First-principles data

the gas-phase dissociative ionization e⁻ + TaMeCl3 → TaCl3 + CH3⁺ + 2 e⁻ was studied in B2GP-PLYP-D3(BJ)//ωB97X-D3(BJ) (remark: not checked against measurements; a ground state's spin is unsure), where its reaction threshold energy from thermochemistry at 0 K equals 12.61 eV.
Within r2SCAN, Mo solute in zirconium (P6_3/mmc, #194) (remark: this method missed its lab check on differences between solutes; this route is in doubt) is found to have an equilibrium activation energy for diffusion by the vacancy mechanism, relative to its most stable site of 2.77 eV.
the Σ9 (114)[1-10] symmetric tilt grain boundary in diamond-cubic C was studied in r2SCAN (remark: not checked against measurements; a lower structure may exist), where its work of separation per unit area equals 7.72 J/m².
Within r2SCAN+rVV10, β-Si3N4(0001) terminated by 6.0 OH and 6.0 NH per nm², after substitution of 6.0 OH per nm² by Cl (surface area of 1.50 nm² per cell) (remark: the starting surface has a lower form) is found to have a change in the vacuum level from the unmodified surface, with potentials aligned deep in the slab of -0.11 eV.
Within scalar-relativistic ωB97M-V, the V–Sr pair (neutral atoms, isolated) (lowest-energy electronic solution found, vs. two non-interacting atoms) (remark: not checked against measurements) is found to have a V(r = 1.2 Å) of 52.77 eV, a V(r = 1.3 Å) of 34.84 eV, a V(r = 1.4 Å) of 23.13 eV, a V(r = 1.5 Å) of 15.43 eV, a V(r = 1.6 Å) of 10.39 eV and a V(r = 1.8 Å) of 4.715 eV.
Within PBEsol, the band of the O-H stretch of OH bonded to Hf (one mode per cell) at the reacting site after the step O-HfCl3* + H2O → O-HfCl2(OH)* + HCl (earlier: HfCl4 binds at O-H and loses Cl as HCl) on hydroxylated alpha-Al2O3 (0001) carrying 15.3 × 10¹⁴ bridging OH/cm² (in-plane cell area of 1.4 nm²) (remark: the product may have lower forms) is found to have a mean internuclear distance r of the bonds taking part in the stretch of 0.969 Å.
Within r2SCAN+rVV10, W_4 cluster on the clean MgO(100) surface (lowest-energy structure found, unreacted with the surface) (remark: this method missed its lab check; the flat form isn't level) is found to have a −E_form per atom of the adsorbed cluster, relative to isolated adatoms (positive = stable) of 2.97 eV, an energy required to detach a single atom from the cluster onto the bare surface as an isolated adatom of 4.56 eV, an E/atom above the bulk metal of 4.00 eV, an average energy per atom needed to remove all atoms of the cluster from the surface to vacuum as free atoms of 4.35 eV and a splitting energy into 2-atom + 2-atom adsorbed clusters of 4.60 eV.
the reaction CH3CH2CH3* → CH3CH2CH2* + H* on N/Ti-terminated TiN(100) was studied in optB88-vdW//rev-vdW-DF2 (remark: not checked against measurements), where its reaction energy for separately adsorbed reactants and products equals 0.99 eV.
Within HSE06 ΔSCF on r2SCAN geometries, a defect pair of a germanium monovacancy and hydrogen at an interstitial site in rutile germanium dioxide (charge -3, atom: O with 1 H at 0.99 Å and 2 Ge at 1.88 to 1.89 Å, 1.0 Å from the defect) (remark: such values missed their lab check) is found to have an O 1s core-level shift relative to the perfect crystal of -0.13 eV.
The γ-line for a rigid shift of 1/3[-12-10] on the (10-10) plane of beryllium oxide (P6_3mc, #186) (cut at d = 1.55 Å, in-plane biaxial strain ε_∥ = −2% (tension positive)) was studied in r2SCAN (remark: not checked against measurements), where its unstable stacking fault energy γ_usf with in-plane relaxation also allowed equals 2482 mJ/m² and its u_max/u_slip on the γ-line, relaxed both normal to the plane and sideways equals 0.5.
the Mg–Pb pair (neutral atoms, isolated) (lowest-energy electronic solution found, vs. two non-interacting atoms) was studied in scalar-relativistic r2SCAN (remark: not checked against measurements; lacks spin-orbit coupling, which matters here), where its V(r = 1 Å) equals 130.0 eV, its V(r = 1.1 Å) equals 84.24 eV, its V(r = 1.2 Å) equals 55.75 eV, its V(r = 1.3 Å) equals 37.57 eV, its V(r = 1.4 Å) equals 25.67 eV and its V(r = 1.5 Å) equals 17.68 eV.
An O atom (in C5MoO5; bonded to C, and to Hf of the surface; one of 2 alike) of the adsorbed product of the step Mo(CO)6 → Mo(CO)5* + CO on hydroxylated (-111) surface of monoclinic HfO2 with 2.3 terminal and 2.3 bridging OH groups per nm² (adsorbate coverage of 0.76 per nm²) was studied in PBEsol ΔSCF on r2SCAN+rVV10 geometries (remark: its lab check passed, but had no case like this; the product may have lower forms), where its binding energy E_b of the oxygen 1s level with respect to the vacuum level of the surface without adsorbates (calibrated to one measured line) equals 538.40 eV and its O 1s binding energy shift relative to the substrate peak equals 3.05 eV.
Within ωB97M-V//ωB97X-D3(BJ), the gas-phase dissociative ionization e⁻ + MeOCH2CH2OMe → CH3OCHCH2OCH3⁺ + H + 2 e⁻ (parent molecule: 1,2-dimethoxyethane) is found to have a reaction threshold energy from thermochemistry at 0 K of 10.28 eV.
Within RPBE + transition-state theory with a kT/h prefactor, an O vacancy near the interface of amorphous HfO2 on amorphous In2O3 (1.6 Å into the amorphous In2O3 from interface 2, total charge 0, reaction: the O vacancy + H2 → 2 H on its cations) (remark: one path at one site in one model; may include a change elsewhere in the stack; not checked against measurements) is found to have a log10 of the reverse-reaction rate per second with zero-point vibrational energy correction, 125 °C of 6.8 and a log10 of the reverse-reaction rate per second with zero-point vibrational energy correction, 400 °C of 9.5.
NH3 adsorbed on a full inhibitor layer of acetic acid (bound by AcOH + OH* → C2H3O2* + H2O; 3.4 per nm²) on amorphous SiO2 with 4.1 OH per nm² (1.45 nm² cell, gas at 10 Pa) was studied in transition-state theory on optB88-vdW//r2SCAN+rVV10 (remark: r2SCAN+rVV10 missed its lab check on layers' densities and losses; one patch of a glass that a learned potential made; the slab has a lower form), where its lg θ_eq for molecular adsorption at 250 °C, with no reactions considered equals -6.1.
the α-PbO2-type polymorph of TiO2 with 1 Al-for-Ti and 1 Cl-for-O substitutions in 16 f.u. (lowest-energy configuration found, zero stress) was studied in r2SCAN+rVV10 (remark: this method missed its lab check; the rutile cell can't hold a distortion that may lower it; these methods wrongly put other TiO2 phases below rutile; the α-PbO2-type cell's phonons weren't tested), where its total energy referenced to the rutile polymorph equals -2.4 meV per formula unit.
Within ωB97X-D3(BJ), gaseous SeF⁻ (singlet, anion of: selenium monofluoride) is found to have a Se–F distance of 1.847 Å.
Within r2SCAN, Mg substituting for In at the (110) antiphase boundary in indium arsenide (F-43m, #216) (after a lateral shift from the ideal structure, charge state -1) (remark: not checked against measurements) is found to have a ΔE_seg (site adjacent to the fault plane, nearest position, negative = segregation favored) of 0.447 eV and a minimum segregation energy among sites near the fault, negative if attractive of -0.047 eV.
Within rev-vdW-DF2, CH3NCH2 adsorbed on Al/Co-terminated CoAl(110) (remark: this method missed its lab check) is found to have an adsorption energy ΔE_ads (exothermic negative) of -2.00 eV and a formation energy (gas-phase references: CH4, NH3, H2) of 1.10 eV.
An O atom (bonded to 3 In at 2.13 to 2.16 Å) in amorphous In-Zn mixed oxide with a molar In-to-Zn ratio of 2:1 (quenched, defect-free, sample ID 2) was studied in r2SCAN (remark: such values missed their lab check; a learned potential made the glass), where its ¹⁷O C_Q equals 5.01 MHz and its EFG asymmetry parameter η equals 0.04.
gaseous YCl3(PH3)⁻ (doublet, anion of: trichloro(phosphine)yttrium) was studied in ωB97X-D3(BJ), where its θ_max(Cl–Y–P) equals 154 °.
Within r2SCAN+rVV10, the reaction O(g) → O(surface) on clean Ru(10-10) surface after uptake of 1.1 O atoms/nm² (surface area of 0.92 nm² per cell) (remark: this method missed its lab check; its electronic state is in doubt; r2SCAN+rVV10's magnetism here may be an artefact) is found to have a mean energy of reaction for building up this coverage from zero of -5.70 eV.
Within harmonic transition-state theory on r2SCAN+rVV10//rev-vdW-DF2, CH2NC* → CH2* + CN* on Ni-terminated δ-Ni2Si(100) (b < a < c) (remark: the same calculation in rev-vdW-DF2 missed its lab check on barriers) is found to have a log10(k_1/s⁻¹), forward step, T = 200 °C of 6.0, a log10(k_1/s⁻¹), forward step, T = 300 °C of 7.2, a log10(k_1/s⁻¹), forward step, T = 400 °C of 8.0 and a log10 k_b (s⁻¹ per site, unit coverages) at 300 °C of 2.5.
Within ωB97M-V//ωB97X-D3(BJ), bond cleavage in isolated Te(CF3)Cl⁻ giving TeCl + CF3⁻ (remark: not checked against measurements) is found to have a dissociation energy (T = 0 K) of 2.30 eV.
Within r2SCAN-D4//ωB97X-D3(BJ), the gas-phase dissociative ionization e⁻ + Pt(O2CH) → Pt + O2CH⁺ (rearranged) + 2 e⁻ (remark: not checked against measurements; a ground state's spin is unsure) is found to have a reaction threshold energy from thermochemistry at 0 K of 10.81 eV.
Within r2SCAN+rVV10//rev-vdW-DF2, NO(ad) → N(ad) + O(ad) on PtSi(011) (Si termination, b < a < c) (remark: not checked against measurements; the surface itself rearranges) is found to have a reaction energy for separately adsorbed reactants and products of -1.91 eV.
polar orthorhombic HfO2 (space group Pca2_1) with 12.5% of the cations replaced by Nb and 6.25% of the anions replaced by N (fully relaxed, one Hf28Nb4O60N4 SQS, uniform switching through the tetragonal P4_2/nmc structure) was studied in PBEsol (remark: not checked against measurements; the tetragonal structure is distorted), where its energy barrier to polarisation reversal, ΔE_b equals 74.9 meV per formula unit, its energy difference between the reversed and initial states at fixed dopant positions equals 3.1 meV per formula unit and its half of the polarisation reversal 2P_s along the c-axis equals 55.3 μC/cm².
Within ωB97M-V//ωB97X-D3(BJ), the gas-phase dissociative electron attachment e⁻ + POCl → PO + Cl⁻ (remark: not checked against measurements) is found to have a reaction threshold energy from thermochemistry at 0 K of 0.24 eV.
One N2 molecule in Si4O5N2 (amorphous) (diffusion bottleneck of a single cell, ring with 6 Si, 1 N and 5 O, center 1.98 Å from the nearest atom of the guest-free host, shortest contact d(N–O) = 2.49 Å) was studied in r2SCAN on r2SCAN+rVV10 geometries (remark: not checked against measurements; a learned potential made the glass), where its E_a for permeation (highest transition state on the easiest route through the glass vs. the free gas) equals 2.02 eV and its diffusion barrier (highest point on the lowest-barrier path through the glass, relative to the lowest-energy site) equals 2.05 eV.
An O atom (of a hydroxyl; neighbours Zn at 2.09 Å (which has 4 O), Ga at 2.11 Å (5 O), In at 2.15 Å (5 O); H at 0.993 Å; 0.99 Å from the defect) at interstitial H (charge +1; as a hydroxyl; nearest metals Zn at 2.5 Å, In at 2.6 Å, Zn at 2.6 Å, Ga at 2.7 Å and Zn at 2.9 Å) in amorphous InGaZnO4 of low density (5.53 g/cm³) was studied in HSE06 on r2SCAN geometries (remark: such values missed their lab check; a learned potential made the glass; the structure isn't a minimum in HSE06; includes a lasting rearrangement of the glass; the sign means little, as η is near 1), where its ¹⁷O C_Q equals 4.64 MHz and its EFG asymmetry parameter η equals 0.78.
gaseous Cu(PH3)⁺ (singlet, cation of: (phosphine)copper) was studied in ωB97X-D3(BJ), where its Cu partial atomic charge (Hirshfeld) equals 0.61 e and its net Hirshfeld charge of the phosphine fragment equals 0.39 e.
Within PBEsol (partly with r2SCAN force constants) + T-matrix and Boltzmann transport, iron incorporated on the aluminum sublattice in wurtzite aluminum nitride (P6_3mc, #186) (defect conc. 1E20/cm3, q = +1, 4 unpaired e⁻, directional avg., excl. free-carrier scattering) (remark: the same calculation in r2SCAN missed its lab check on dopants that give free carriers; the defect's scattering is probably a little low; leaves out scattering by the defect's spin or reorientation; the force constants are rough; sensitive to a small gap between the defect's levels) is found to have a lattice contribution to the thermal conductivity at 200 K of 174 W m⁻¹ K⁻¹, a lattice contribution to the thermal conductivity at 400 K of 98.5 W m⁻¹ K⁻¹ and a lattice contribution to the thermal conductivity at 600 K of 71.5 W m⁻¹ K⁻¹.